First-principles data

C54 TiSi2 in Fddd (compare: structure) was studied in BEEF-vdW against the same structure, where its energy in BEEF-vdW above the lower structure in its try's report equals 8 meV per atom.
ZrNiSi in F-43m (compare: structure) was studied in BEEF-vdW against the same structure, where its energy in BEEF-vdW above the lower structure in its try's report equals 133 meV per atom.